CsH2S3 (No. 1) | r2SCAN+rVV10 | volumetric mass density: 2.52 g/cm^3 | energy relative to competing phases: 35 meV atom⁻¹ | cohesive energy per atom: 2.95 eV per atom
ordered In0.5GaAl0.5O3 (No. 12) | r2SCAN meta-GGA | volumetric mass density: 5.62 g/cm^3 | energy relative to competing phases: 34 meV atom⁻¹ | cohesive energy per atom: 5.17 eV per atom
Ni5Mo9O32 (P2) | r2SCAN+U+rVV10 | volumetric mass density: 5.43 g/cm^3 | energy relative to competing phases: 43 meV atom⁻¹
ordered Mg0.8Zn0.2O (No. 87) | r2SCAN meta-GGA | volumetric mass density: 4.31 g/cm^3 | energy relative to competing phases: 17 meV atom⁻¹ | cohesive energy per atom: 4.94 eV per atom
GaTiO3F (No. 84) | r2SCAN meta-GGA | volumetric mass density: 4.91 g/cm^3 | energy relative to competing phases: 19 meV atom⁻¹ | cohesive energy per atom: 5.69 eV per atom
Ti2TaAu2N2 (No. 166) | r2SCAN meta-GGA | volumetric mass density: 12.46 g/cm^3 | cohesive energy per atom: 5.85 eV per atom | electronic DOS g(EF): 0.611 per eV per atom
NdBeB2ON3 (No. 159) | r2SCAN meta-GGA | volumetric mass density: 5.11 g/cm^3 | energy relative to competing phases: 98 meV atom⁻¹
Ag4TiSnS6 (No. 143) | r2SCAN+rVV10 | volumetric mass density: 5.36 g/cm^3 | energy relative to competing phases: 31 meV atom⁻¹ | cohesive energy per atom: 3.84 eV per atom